Relaxed structures from a DFT study of these cases:
- solid C12H37B2N5Si2 (SMILES CN(C)B(N[Si](C)(C)C)N(B(N(C)C)N(C)C)[Si](C)(C)C); molecular crystal
- gaseous C12H37B2N5Si2 (SMILES CN(C)B(N[Si](C)(C)C)N(B(N(C)C)N(C)C)[Si](C)(C)C)

They can include metastable forms, forms that only their symmetry keeps from distorting, and reference structures, such as a clean host or a free molecule. Many lattices were held, and may come from another functional.

The crystal (C12H37B2N5Si2), relaxed in rev-vdW-DF2 with the lattice free:
{"group": "P2_1/c", "cell": {"a": 15.468, "b": 11.67, "c": 11.427, "beta": 100.58}, "sites": [["B", "4e", 0.2324, 0.6544, 0.2836], ["B", "4e", 0.2879, 0.0506, 0.8081], ["C", "4e", 0.0285, 0.6083, 0.2867], ["C", "4e", 0.0663, 0.1135, 0.6597], ["C", "4e", 0.0951, 0.0944, 0.9331], ["C", "4e", 0.1462, 0.6828, 0.073], ["C", "4e", 0.1661, 0.6542, 0.7051], ["C", "4e", 0.2288, 0.1125, 0.4174], ["C", "4e", 0.3055, 0.1727, 0.1929], ["C", "4e", 0.3349, 0.6486, 0.4847], ["C", "4e", 0.3518, 0.6965, 0.852], ["C", "4e", 0.3707, 0.5555, 0.1669], ["C", "4e", 0.4241, 0.1578, 0.4361], ["C", "4e", 0.4521, 0.0697, 0.8143], ["H", "4e", 0.0017, 0.6415, 0.8404], ["H", "4e", 0.0192, 0.6585, 0.2039], ["H", "4e", 0.0267, 0.0872, 0.9474], ["H", "4e", 0.0365, 0.0753, 0.2022], ["H", "4e", 0.051, 0.6672, 0.3615], ["H", "4e", 0.0674, 0.0692, 0.5747], ["H", "4e", 0.0741, 0.6973, 0.0522], ["H", "4e", 0.0946, 0.6382, 0.6784], ["H", "4e", 0.1073, 0.1911, 0.6624], ["H", "4e", 0.1106, 0.1866, 0.9327], ["H", "4e", 0.1369, 0.0548, 0.0114], ["H", "4e", 0.1582, 0.5903, 0.067], ["H", "4e", 0.1612, 0.1276, 0.3693], ["H", "4e", 0.1749, 0.7266, 0.0028], ["H", "4e", 0.1857, 0.6287, 0.7987], ["H", "4e", 0.1998, 0.5972, 0.6498], ["H", "4e", 0.2308, 0.1307, 0.5126], ["H", "4e", 0.238, 0.1859, 0.1434], ["H", "4e", 0.2426, 0.1484, 0.936], ["H", "4e", 0.2434, 0.0206, 0.4099], ["H", "4e", 0.2916, 0.5784, 0.502], ["H", "4e", 0.3047, 0.5789, 0.1199], ["H", "4e", 0.3251, 0.0838, 0.1777], ["H", "4e", 0.3316, 0.6642, 0.7609], ["H", "4e", 0.3416, 0.7099, 0.5598], ["H", "4e", 0.3478, 0.6256, 0.9152], ["H", "4e", 0.3494, 0.2303, 0.1544], ["H", "4e", 0.4011, 0.6122, 0.4836], ["H", "4e", 0.4057, 0.6347, 0.2024], ["H", "4e", 0.4072, 0.5192, 0.101], ["H", "4e", 0.4221, 0.7212, 0.8637], ["H", "4e", 0.4323, 0.0645, 0.426], ["H", "4e", 0.4329, 0.1764, 0.5322], ["H", "4e", 0.4488, 0.113, 0.8986], ["H", "4e", 0.4776, 0.2002, 0.4012], ["H", "4e", 0.4799, 0.13, 0.7558], ["H", "4e", 0.4993, 0.5026, 0.3337], ["N", "4e", 0.1846, 0.7254, 0.1904], ["N", "4e", 0.2141, 0.5307, 0.2897], ["N", "4e", 0.2838, 0.155, 0.8762], ["N", "4e", 0.2991, 0.7053, 0.3732], ["N", "4e", 0.3658, 0.0272, 0.7601], ["Si", "4e", 0.1058, 0.0167, 0.7903], ["Si", "4e", 0.3115, 0.202, 0.3558]]}

A free molecule (2 B, 12 C, 37 H, 5 N and 2 Si atoms), relaxed in rev-vdW-DF2:
58
pbc="F F F"
H 1.794 1.374 -0.434
H -1.94 2.075 -1.804
H -0.505 1.158 -2.345
H -1.922 1.319 -3.422
H -3.956 -0.204 -2.957
H -4.029 0.866 -1.534
H -4.006 -0.9 -1.307
H -3.672 -3.29 -1.395
H -2.199 -3.993 -2.111
H -2.825 -2.442 -2.727
H -0.933 -4.08 -0.073
H -2.332 -3.464 0.84
H -0.768 -2.598 0.914
H -1.354 2.69 2.516
H -2.405 2.824 1.086
H -0.657 3.15 0.929
H -3.207 0.513 1.023
H -2.41 0.385 2.614
H -2.022 -0.789 1.333
H 4.481 2.183 2.307
H 4.234 2.236 0.55
H 4.068 0.693 1.425
H 2.57 4.38 2.708
H 0.861 4.321 2.225
H 2.129 4.514 0.99
H 0.372 1.475 3.506
H 1.998 1.672 4.203
H 1.596 0.207 3.273
H 3.265 -0.931 -2.52
H 3.276 0.316 -1.27
H 2.092 0.394 -2.608
H 3.267 -2.5 0.281
H 1.704 -2.848 1.06
H 2.481 -1.264 1.294
H 0.42 -3.6 -1.701
H 1.951 -3.211 -2.517
H 0.445 -2.413 -3.026
B -1.365 -0.977 -1.064
B -0.024 0.682 0.32
N -2.151 -0.042 -1.823
N -1.833 -2.328 -0.876
N -1.167 1.12 1.078
N 1.19 1.48 0.38
N -0.077 -0.54 -0.489
C -1.601 1.184 -2.371
C -3.599 -0.082 -1.914
C -2.678 -3.037 -1.817
C -1.446 -3.152 0.251
C -1.397 2.509 1.422
C -2.25 0.266 1.524
C 3.871 1.775 1.485
C 1.876 4.008 1.936
C 1.444 1.297 3.328
C 2.612 -0.285 -1.911
C 2.293 -2.063 0.56
C 1.002 -2.784 -2.149
Si 2.043 2.139 1.759
Si 1.399 -1.386 -0.952

A free molecule (2 B, 12 C, 37 H, 5 N and 2 Si atoms), relaxed in rev-vdW-DF2:
58
pbc="F F F"
H 0.781 2.172 -0.047
H -3.648 -2.005 0.046
H -2.116 -1.705 -0.826
H -2.57 -3.368 -0.343
H -2.412 -3.945 2.195
H -3.569 -2.602 2.374
H -2.029 -2.564 3.269
H 0.352 -2.89 4.003
H 1.622 -3.033 2.762
H -0.032 -3.583 2.397
H 2.205 -0.694 2.472
H 1.22 -0.455 3.943
H 0.881 0.506 2.476
H 3.312 -1.127 -1.782
H 3.504 -1.651 -0.091
H 3.325 0.087 -0.462
H 0 -2.453 -0.675
H 1.51 -3.058 0.066
H 1.414 -2.807 -1.698
H -0.193 3.531 -2.552
H 1.247 4.1 -3.431
H 1.109 4.382 -1.685
H 3.903 2.885 -3.096
H 4.227 1.445 -2.107
H 3.9 3.008 -1.321
H 1.824 -0.199 -3.336
H 1.689 1.148 -4.492
H 0.26 0.612 -3.571
H -2.86 0.528 2.585
H -3.79 -0.199 1.255
H -3.937 1.54 1.596
H -2.106 3.412 1.344
H -0.737 3.446 0.229
H -0.546 2.751 1.866
H -3 0.44 -1.705
H -1.656 1.549 -2.065
H -3.188 2.187 -1.42
B -0.737 -1.246 1.36
B 0.715 0.095 -0.242
N -1.877 -2.119 1.219
N 0.235 -1.493 2.39
N 1.55 -1.029 -0.576
N 1.165 1.425 -0.624
N -0.559 -0.091 0.458
C -2.583 -2.304 -0.032
C -2.49 -2.845 2.314
C 0.548 -2.809 2.915
C 1.179 -0.486 2.838
C 2.987 -0.918 -0.742
C 1.094 -2.396 -0.72
C 0.9 3.653 -2.486
C 3.62 2.361 -2.168
C 1.348 0.778 -3.511
C -3.229 0.695 1.559
C -1.229 2.837 1.004
C -2.477 1.346 -1.361
Si 1.767 2.013 -2.159
Si -1.82 1.14 0.391
